DFT results

lanthanum cobalt silicide LaCo9Si4 (I4/mcm, No. 140) by r2SCAN meta-GGA -> mean Bader basin volume V_Bader of La 18.9 Å3, mean Bader basin volume V_Bader of Co 11.6 Å3, mean Bader basin volume V_Bader of Si 12.5 Å3
strontium calcium nickel silicide SrCaNiSi (R3m, No. 160) by r²SCAN+rVV10 -> mean Bader basin volume V_Bader of Sr 29.7 Å3, mean Bader basin volume V_Bader of Ca 31.3 Å3, mean Bader basin volume V_Bader of Ni 23.0 Å3, mean Bader basin volume V_Bader of Si 27.7 Å3
La3Cu2Ga intermetallic (Cmmm, No. 65) by r2SCAN meta-GGA -> mean Bader basin volume V_Bader of La 24.4 Å3, mean Bader basin volume V_Bader of Cu 24.9 Å3, mean Bader basin volume V_Bader of Ga 27.7 Å3
Sr2Zn3 intermetallic (Cmce, No. 64) by r2SCAN meta-GGA -> mean Bader basin volume V_Bader of Sr 22.3 Å3, mean Bader basin volume V_Bader of Zn 28.3 Å3
C14H8N4S2 (P2_1/c, No. 14) by r²SCAN+rVV10 -> mean Bader basin volume V_Bader of C 9.3 Å3, mean Bader basin volume V_Bader of H 5.9 Å3, mean Bader basin volume V_Bader of N 16.9 Å3, mean Bader basin volume V_Bader of S 24.1 Å3
BaLa4Ag5 intermetallic (P4/mmm, No. 123) by r2SCAN meta-GGA -> mean Bader basin volume V_Bader of Ba 29.8 Å3, mean Bader basin volume V_Bader of La 25.0 Å3, mean Bader basin volume V_Bader of Ag 31.8 Å3
chromium iridium telluride CrIrTe4 (C2/m, No. 12) by r²SCAN+rVV10 -> mean Bader basin volume V_Bader of Cr 12.1 Å3, mean Bader basin volume V_Bader of Ir 20.1 Å3, mean Bader basin volume V_Bader of Te 29.7 Å3
La4Ru2Au intermetallic (Cc, No. 9) by r2SCAN meta-GGA -> mean Bader basin volume V_Bader of La 24.7 Å3, mean Bader basin volume V_Bader of Ru 29.5 Å3, mean Bader basin volume V_Bader of Au 32.6 Å3
lithium manganese chloride Li2MnCl6 (P2_1/c, No. 14) by r²SCAN+U -> mean Bader basin volume V_Bader of Li 4.0 Å3, mean Bader basin volume V_Bader of Mn 8.4 Å3, mean Bader basin volume V_Bader of Cl 29.8 Å3
In2CrVO6 (R3) by r²SCAN+U -> mean Bader basin volume V_Bader of In 11.9 Å3, mean Bader basin volume V_Bader of Cr 7.8 Å3, mean Bader basin volume V_Bader of V 7.9 Å3, mean Bader basin volume V_Bader of O 12.0 Å3
CaZn2In intermetallic (Pmma, No. 51) by r2SCAN meta-GGA -> mean Bader basin volume V_Bader of Ca 14.9 Å3, mean Bader basin volume V_Bader of Zn 18.0 Å3, mean Bader basin volume V_Bader of In 32.5 Å3
sodium lithium uranium selenide Na2LiUSe4 (Fmmm, No. 69) by r2SCAN meta-GGA -> mean Bader basin volume V_Bader of Na 9.5 Å3, mean Bader basin volume V_Bader of Li 4.1 Å3, mean Bader basin volume V_Bader of U 19.9 Å3, mean Bader basin volume V_Bader of Se 37.7 Å3
yttrium sulfide Y3S2 (R-3c, No. 167) by r2SCAN meta-GGA -> mean Bader basin volume V_Bader of Y 22.6 Å3, mean Bader basin volume V_Bader of S 27.7 Å3
scandium iridium aluminum silicide Sc2Ir5AlSi2 (P4/mbm, No. 127) by r2SCAN meta-GGA -> mean Bader basin volume V_Bader of Sc 9.8 Å3, mean Bader basin volume V_Bader of Ir 21.9 Å3, mean Bader basin volume V_Bader of Al 5.8 Å3, mean Bader basin volume V_Bader of Si 7.9 Å3
AgCu2TaS4 (P-42m) by r2SCAN meta-GGA -> mean Bader basin volume V_Bader of Ag 23.5 Å3, mean Bader basin volume V_Bader of Cu 14.1 Å3, mean Bader basin volume V_Bader of Ta 13.2 Å3, mean Bader basin volume V_Bader of S 29.4 Å3
hafnium rhodium arsenide Hf3Rh4As4 (Pm, No. 6) by r2SCAN meta-GGA -> mean Bader basin volume V_Bader of Hf 13.5 Å3, mean Bader basin volume V_Bader of Rh 18.1 Å3, mean Bader basin volume V_Bader of As 19.1 Å3
sodium octafluoroprotactinate(V) (Pm-3m, No. 221) by r2SCAN meta-GGA -> mean Bader basin volume V_Bader of Na 8.1 Å3, mean Bader basin volume V_Bader of Pa 14.7 Å3, mean Bader basin volume V_Bader of F 14.8 Å3
calcium tin phosphide Ca5Sn2P6 (Pbam, No. 55) by r2SCAN meta-GGA -> mean Bader basin volume V_Bader of Ca 14.1 Å3, mean Bader basin volume V_Bader of Sn 21.1 Å3, mean Bader basin volume V_Bader of P 33.0 Å3
BeIBr (Ima2, No. 46) by r²SCAN+rVV10 -> mean Bader basin volume V_Bader of Be 2.3 Å3, mean Bader basin volume V_Bader of I 49.5 Å3, mean Bader basin volume V_Bader of Br 40.5 Å3
TaAgAl intermetallic (P2_1/m, No. 11) by r2SCAN meta-GGA -> mean Bader basin volume V_Bader of Ta 18.6 Å3, mean Bader basin volume V_Bader of Ag 18.8 Å3, mean Bader basin volume V_Bader of Al 12.8 Å3
calcium cobalt phosphide CaCo3P2 (C2/m, No. 12) by r2SCAN meta-GGA -> mean Bader basin volume V_Bader of Ca 12.6 Å3, mean Bader basin volume V_Bader of Co 11.4 Å3, mean Bader basin volume V_Bader of P 17.3 Å3
yttrium titanium iridium silicide Y2TiIr3Si4 (P-4m2, No. 115) by r2SCAN meta-GGA -> mean Bader basin volume V_Bader of Y 14.6 Å3, mean Bader basin volume V_Bader of Ti 10.7 Å3, mean Bader basin volume V_Bader of Ir 25.6 Å3, mean Bader basin volume V_Bader of Si 13.4 Å3
rubidium silver zinc chloride RbAgZn2Cl6 (C2/c, No. 15) by r²SCAN+rVV10 -> mean Bader basin volume V_Bader of Rb 27.9 Å3, mean Bader basin volume V_Bader of Ag 23.7 Å3, mean Bader basin volume V_Bader of Zn 12.6 Å3, mean Bader basin volume V_Bader of Cl 31.8 Å3
ZrTiCo intermetallic (P2_1/m, No. 11) by r2SCAN meta-GGA -> mean Bader basin volume V_Bader of Zr 17.5 Å3, mean Bader basin volume V_Bader of Ti 14.2 Å3, mean Bader basin volume V_Bader of Co 19.5 Å3
Sr4CuZnW2O12 (P4/m, No. 83) by r²SCAN+U -> mean Bader basin volume V_Bader of Sr 15.8 Å3, mean Bader basin volume V_Bader of Cu 8.6 Å3, mean Bader basin volume V_Bader of Zn 8.4 Å3, mean Bader basin volume V_Bader of W 8.3 Å3, mean Bader basin volume V_Bader of O 12.7 Å3
HfCr2 intermetallic (Cmcm, No. 63) by r2SCAN meta-GGA -> mean Bader basin volume V_Bader of Hf 15.6 Å3, mean Bader basin volume V_Bader of Cr 15.8 Å3
TaV5Sn2 intermetallic (P-4m2, No. 115) by r2SCAN meta-GGA -> mean Bader basin volume V_Bader of Ta 18.2 Å3, mean Bader basin volume V_Bader of V 13.1 Å3, mean Bader basin volume V_Bader of Sn 22.6 Å3
GdCoAl5 intermetallic (P4/mmm, No. 123) by r2SCAN meta-GGA -> mean Bader basin volume V_Bader of Gd 17.5 Å3, mean Bader basin volume V_Bader of Co 30.5 Å3, mean Bader basin volume V_Bader of Al 14.4 Å3
Ag3SiCl2F6 (C2/m, No. 12) by r2SCAN meta-GGA -> mean Bader basin volume V_Bader of Ag 18.0 Å3, mean Bader basin volume V_Bader of Si 2.3 Å3, mean Bader basin volume V_Bader of Cl 24.0 Å3, mean Bader basin volume V_Bader of F 13.1 Å3
Ag3CuS2 (I41/a) by r2SCAN meta-GGA -> mean Bader basin volume V_Bader of Ag 19.3 Å3, mean Bader basin volume V_Bader of Cu 14.2 Å3, mean Bader basin volume V_Bader of S 21.6 Å3
AcScGa2O6 (R-3) by r2SCAN meta-GGA -> mean Bader basin volume V_Bader of Sc 8.3 Å3, mean Bader basin volume V_Bader of Ga 7.4 Å3, mean Bader basin volume V_Bader of Ac 24.9 Å3, mean Bader basin volume V_Bader of O 15.3 Å3
Rb2BeAsH (P2_1/m, No. 11) by r²SCAN+rVV10 -> mean Bader basin volume V_Bader of Rb 29.9 Å3, mean Bader basin volume V_Bader of Be 3.5 Å3, mean Bader basin volume V_Bader of As 47.8 Å3, mean Bader basin volume V_Bader of H 15.6 Å3